Calculated properties

Si2Cl6 adsorbed on α-quartz SiO2(0001) with 9.7 geminal silanols per nm², coverage 0.70 per nm², intact / r2SCAN+rVV10 / net Bader charge on the adsorbate 0.02 e / vacuum level shift on adsorption -0.03 eV
amorphous InGaZnO4 of low density (5.24 g/cm³), O atom (bonded to 1 In, 1 Ga and 1 Zn; 3.47 Å from the defect) at an O vacancy (charge +2; the missing O was bonded to 2 In and 2 Zn; nearest metals In at 2.0 Å, Zn at 2.2 Å, Zn at 2.3 Å, Ga at 3.4 Å and Ga at 3.8 Å) / r²SCAN (remark: not checked against measurements; a learned potential made the glass; includes a lasting rearrangement of the glass; without the cell's charged background, about 0.2 eV higher per unit of positive charge; with the core hole its sign may differ) / initial-state O 1s binding-energy shift (relative to its element's mean in the defect-free film) -0.13 eV / initial-state O 1s binding-energy shift (relative to the same atom without the defect) -0.08 eV
W(CO)6 on hydroxylated α-Al2O3(0001) with 15.3 bridging OH per nm², molecularly adsorbed at 0.73 per nm² / r2SCAN+rVV10 / shortest hydrogen bond (O-H···O, from the surface's H to the acceptor) 2.17 Å
Ru(0001) surface with a full monolayer of hydrogen adsorbed at fcc sites, bis(ethylcyclopentadienyl)ruthenium adsorbed, supercell area of 1.01 nm² / transition-state theory on optB88-vdW//r2SCAN+rVV10 (remark: not checked against measurements; another reaction may be faster) / Arrhenius activation energy of molecular desorption (250 °C) 1.00 eV / log10 of the rate constant of molecular desorption in s⁻¹ (150 °C) 4.9 / log10 of the rate constant of molecular desorption in s⁻¹ (250 °C) 7.2 / log10 of the rate constant of molecular desorption in s⁻¹ (350 °C) 8.8 / log10 of the rate constant of molecular desorption in s⁻¹ (450 °C) 9.9
monoclinic hafnium oxide, Hf-site Si paired with a H interstitial defect (Si_Hf–H_i), charge +1, C1 symmetry, local vibrational mode: the 4th highest of 6, mainly a stretch of O-Si / r²SCAN / share of the mode's kinetic energy (on an O 1.64 Å from the defect's Si) 0.54 / share of the mode's kinetic energy (on the defect's Si) 0.18 / share of the mode's kinetic energy (on an O 1.62 Å from the defect's Si) 0.18 / share of the mode's kinetic energy (on an O 1.69 Å from the defect's Si) 0.04
clean Mo(110) surface, reaction MoO2Cl2 → MoO2Cl2* (between the inhibitors) at a full inhibitor layer of C6H6 (bound by C6H6 → C6H5* + ½ H2; 2.6 per nm²), supercell area of 1.54 nm² / r2SCAN+rVV10 (remark: not checked against measurements; the inhibitors move aside, over an unknown barrier; the top may be a constrained point on the way into the layer) / transition-state energy (relative to the separated reactants) -0.98 eV / activation barrier (from the adsorbed state) 0.66 eV
NH3 on an initially clean (111) surface of Cu2O, molecularly adsorbed at 0.81 per nm² / r2SCAN+rVV10 in VASP / adsorption energy (negative if bound) -1.62 eV
anatase TiO2 with 2 La for Ti and 2 Cl for O in 8 formula units, lowest arrangement found, stress-free, space group P-1 / r2SCAN+rVV10 (remark: not checked against measurements; the anatase cell is probably only metastable; the anatase cell is partly reconstructed) / mean bond length of La 2.450 Å / effective coordination number of La 5.9 / mean bond length of Ti 1.897 Å / effective coordination number of Ti 4.6
the reaction Mo(N(CH3)2)2(NH2)* → Mo(HN(CH3)2)(N(CH3)2)(NH)* on Mo/N-terminated β-Mo2N(001) / rev-vdW-DF2 (remark: this method puts whole depositions too far uphill) / reaction energy (each species adsorbed separately) 0.15 eV
O vacancy near the interface of SiO2 on a Si0.75Ge0.25(001) layer strained to the Si lattice, within a-SiO2, 4.5 Å beyond interface 2, first shell of 2 Si / HSE (remark: one site in one model; shallow levels aren't counted) / stable charge across the gap of Si0.75Ge0.25 0.00 e
NiSi (space group Pnma), Co on Si's site / GGA-PBEsol / local magnetic moment of the Co defect atom along the cell's 1.53 μB
HfZrO4 (space group Pc), vacancy of Hf next to a vacancy of O, polar orthorhombic phase, Hf and Zr in alternate (001) planes, charge -1, spin 1/2, on the O site with 2 Hf and 1 Zr at a mean 2.11 Å, about C1 symmetry, nucleus: Zr with 7 O at 2.04 to 2.29 Å, 2.1 Å from the atom with the most spin / HSE (remark: this charge is never the stable one; the isotropic part lacks core polarization) / axial ⁹¹Zr hyperfine coupling b (A∥ = a + 2b) -0.43 MHz
Si0.5Ge0.5(001)-2×1 with Cl surface coverage, in-plane lattice constant fixed to that of Si (ε = −2.0%), reaction H2(g) + Cl* → H* + HCl(g) (exchange with a surface group; the two bonds swap partners) at a surface Si atom, surface supercell of 2.36 nm² / RPBE//r2SCAN+rVV10 (remark: not checked against measurements; one random arrangement of the alloy) / activation barrier (from the adsorbed state) 2.28 eV / transition-state energy (relative to the separated reactants) 2.29 eV / reverse barrier (from the adsorbed products) 1.78 eV
wurtzite ZnO with Be on 16.7% of the cation sites, stress-free, one quasi-random Zn40Be8O48 cell, single domain / r2SCAN+rVV10 (remark: this method missed its lab check) / piezoelectric constant d33 9.5 pm/V / piezoelectric constant d31 -4.8 pm/V / piezoelectric constant d15 -10.4 pm/V / piezoelectric constant d33,f of a clamped film (along c) 4.95 pm/V
GaN (wurtzite), Mg content 16.7% and Hf content 16.7% of cation sites, (0001) epitaxial film, +2% biaxial strain, alloy modeled by one Ga32Mg8Hf8N48 SQS / r2SCAN+rVV10 / mean Born effective charge of N (perpendicular to c) -2.71 e / mean Born effective charge of N (along c) -2.92 e
SiH4 on clean Cu(111), molecularly adsorbed at 1.14 per nm² / RPA@PBEsol//r2SCAN+rVV10 (remark: not checked against measurements; the RPA's k-mesh may be too coarse) / adsorption energy (negative if bound) 0.02 eV